Simulation summary

SnZrHfSe6, 2D slab, isotropic in-plane strain of +1.5% by PBEsol → mean nearest-neighbor separation 2.651 angstrom, vertical distance between the top and bottom atoms 3.349 angstrom, shortest center-to-vertex distance in the Se coordination polyhedron 2.611 angstrom, distance from Se to its farthest first-shell neighbor 2.819 angstrom
tetragonal Ru2GdGe2 [I4/mmm], same cell size and shape as GdRu2Si2 by PBEsol → mean nearest-neighbor separation 2.538 angstrom, mean bond length between the Ge site and its 5 nearest neighbours 2.392 angstrom
cubic BiCoZr [F-43m], [001] axis strained by -1.5%, remaining dimensions unchanged by PBEsol → mean nearest-neighbor separation 2.645 angstrom, shortest center-to-vertex distance in the Co coordination polyhedron 2.645 angstrom, distance from Co to its farthest first-shell neighbor 2.645 angstrom
ordered Mg0.5Cd0.5Cl2, 2D slab, isotropic in-plane strain of -0.75% by PBEsol → mean nearest-neighbor separation 2.531 angstrom, vertical distance between the top and bottom atoms 2.965 angstrom, shortest center-to-vertex distance in the Cl coordination polyhedron 2.480 angstrom, distance from Cl to its farthest first-shell neighbor 2.635 angstrom
ordered TiS1.5Se0.5, 2D slab, same cell size and shape as Hf2S3Se by r2SCAN → mean nearest-neighbor separation 2.435 angstrom, vertical distance between the top and bottom atoms 2.768 angstrom, mean bond length between the Ti site and its 6 nearest neighbours 2.513 angstrom
tetragonal Ru7Nb2Ta5 [P4/mmm], +4.5% equibiaxial strain in (001), other strain components zero by PBEsol → mean nearest-neighbor separation 2.746 angstrom, shortest center-to-vertex distance in the Ta coordination polyhedron 2.668 angstrom, distance from Ta to its farthest first-shell neighbor 3.449 angstrom
orthorhombic Mo2Ti2CN3 [Imm2], under +6.75% shear between [001] and [100] by PBEsol → mean nearest-neighbor separation 2.115 angstrom, shortest center-to-vertex distance in the N coordination polyhedron 2.108 angstrom, distance from N to its farthest first-shell neighbor 2.205 angstrom
tetragonal Ni6CoMn [P4/mmm], +1.6% equibiaxial strain in (001), other strain components zero by PBEsol → mean nearest-neighbor separation 2.471 angstrom, shortest center-to-vertex distance in the Co coordination polyhedron 2.459 angstrom, distance from Co to its farthest first-shell neighbor 2.505 angstrom
orthorhombic PdCo [Cmmm], [001] axis strained by +2%, remaining dimensions unchanged by PBEsol → mean nearest-neighbor separation 2.535 angstrom, shortest center-to-vertex distance in the Co coordination polyhedron 2.504 angstrom, distance from Co to its farthest first-shell neighbor 2.636 angstrom
NiLiI4, 2D slab by LDA → mean nearest-neighbor separation 2.628 angstrom, vertical distance between the top and bottom atoms 3.145 angstrom, lattice parameter along the a axis 3.801 angstrom, cell parameter along the b axis 6.666 angstrom, mean bond length between the Ni site and its 6 nearest neighbours 2.618 angstrom
InAuB2C2 [P-3m1], on the lattice of LiAuB2C2 by rev-vdW-DF2 → mean nearest-neighbor separation 1.956 angstrom, mean bond length between the In site and its 12 nearest neighbours 2.833 angstrom
tetragonal Al7LaN8 [P4/mmm], same cell size and shape as InAl7N8 by PBEsol → mean nearest-neighbor separation 1.943 angstrom, mean bond length between the La site and its 6 nearest neighbours 2.223 angstrom
hexagonal WVSe4 [P-6m2], same cell size and shape as TaWSe4 by PBE+D3(BJ) → mean nearest-neighbor separation 2.526 angstrom, mean bond length between the V site and its 6 nearest neighbours 2.500 angstrom
trigonal Ti2ZrSr3O9 [P-3m1], under +1.5% shear between [11-20] and [0001] by PBEsol → mean nearest-neighbor separation 2.112 angstrom, shortest center-to-vertex distance in the Zr coordination polyhedron 2.043 angstrom, distance from Zr to its farthest first-shell neighbor 2.063 angstrom
trigonal ordered Zr0.5Hf0.5Mo2N3 [P-3m1], [0001] axis strained by -3%, remaining dimensions unchanged by PBEsol → mean nearest-neighbor separation 2.158 angstrom, shortest center-to-vertex distance in the Hf coordination polyhedron 2.209 angstrom, distance from Hf to its farthest first-shell neighbor 2.209 angstrom
Mo2CoNi [P2/m], on the lattice of Fe2CoNi by PBE → mean nearest-neighbor separation 2.449 angstrom, mean bond length between the Mo site and its 14 nearest neighbours 2.621 angstrom